Simulation summary

r²SCAN run on Ag3Sb on AlN(0001) finished: interface energy = 1.91 J m-2
r²SCAN+rVV10 run on P63/mmc MoTe2(0001) on P-3m1 SrZn2P2(0001) finished: work per unit area to separate the interface into two free surfaces = 0.38 J m-2, minimum distance across the interface d_min = 3.18 angstrom, interfacial dipole shift = -0.30 eV
r²SCAN+rVV10 run on hexagonal ruthenium(10-11) covered by silica(100) [P41212] (remark: an idealized interface; this method failed its lab check) finished: inverse interface capacitance (electronic and ionic response) = -1.8 m²/F, ΔEOT in the static (relaxed-ion) limit = -0.6 angstrom
r²SCAN run on Ge in place of Ga or In at the interface of In0.5Ga0.5P on GaAs(001), 0.78×10¹⁴ per cm² finished: energy to transfer the dopant from the GaAs interior to the interface = -0.03 eV, energy to transfer the dopant from the In0.5Ga0.5P interior to the interface = -0.14 eV
r²SCAN+rVV10 with HSE06 band edges run on cubic tantalum carbide (100) on a rhombohedral cadmium cyanamide (11-20) substrate (remark: this method failed a lab check: a barrier's change between two metals on one substrate) finished: n-type Schottky barrier height = 1.46 eV, p-type Schottky barrier height = 2.13 eV
r²SCAN with HSE06 band edges run on BiLa/amorphous alumina (remark: a learned potential made the glass; doubtful) finished: p-type Schottky barrier height = 4.997 eV
r²SCAN+rVV10 with HSE06 band edges run on zinc-blende beryllium telluride (110)/cubic cadmium sulfide (110) stack (remark: this method missed its lab check) finished: conduction-band offset (BeTe minus CdS) = 1.50 eV
r²SCAN+rVV10 with HSE06 band edges run on tin(100) deposited on hafnium oxide (101) (tetragonal zirconia type) finished: n-type Schottky barrier height = 2.04 eV
r²SCAN+rVV10 run on tetragonal zinc tin arsenide (110) covered by hexagonal ruthenium(0001) finished: minimum distance across the interface d_min = 2.37 angstrom, interfacial dipole shift = 0.60 eV
r²SCAN+rVV10 with HSE06 band edges run on Pb(001) on SnO2(101) (rutile structure) finished: n-type Schottky barrier height = -0.26 eV
r²SCAN run on Hf2Ga/3C-SiC(110) interface finished: interface energy = 1.74 J m-2
dielectric-dependent PBE0 run on interface between amorphous B0.8Sn0.2O1.6 and 4H-SiC (remark: a learned potential made the glass) finished: calculated band-gap energy of the gate insulator = 6.974 eV
r²SCAN+rVV10 with HSE06 band edges run on Cmcm NiB(110) on I41/amd TiO2(101) (remark: this method failed a lab check: a barrier's change between two metals on one substrate) finished: n-type Schottky barrier height = 0.25 eV, p-type Schottky barrier height = 3.34 eV
r²SCAN+rVV10 run on thallium(0001) deposited on zirconia(001) (baddeleyite type) (remark: this method failed a lab check: a work of adhesion's change between two substrates) finished: reversible work per unit area to separate the interface into two free surfaces = 0.49 J m-2, effective work of adhesion min(W_sep, 2γ_metal) = 0.49 J m-2, Young–Dupré contact angle = 88 deg
r²SCAN run on substitutional P on the Si site at the TiSi(010)/Si(110) interface, 1.59×10¹⁴ cm⁻² (remark: the contact is strongly strained; an idealized interface; this method failed its lab check) finished: ΔE vs. main interface site (Si site, Si interior) = 1.07 eV, E(Si site, 5th atomic layer of Si) − E(main interface site) = 0.99 eV, energy difference ΔE (substitutional site in the 3rd Si atomic plane minus main interfacial site) = 0.82 eV, energy of the substitutional solute in the first atomic layer on the Si side, relative to the primary interface site = 0.24 eV, relative energy (Si site in the 2nd atomic layer of TiSi vs. main interface site) = 0.03 eV, energy on the Si site in the third TiSi atomic layer relative to the main interface site = 0.00 eV
r²SCAN+rVV10 run on cubic rubidium iodide (100) covered by tetragonal copper cadmium tin sulfide (001) finished: work per unit area to separate the interface into two free surfaces = 0.24 J m-2, minimum distance across the interface d_min = 2.68 angstrom, interfacial dipole shift = 0.69 eV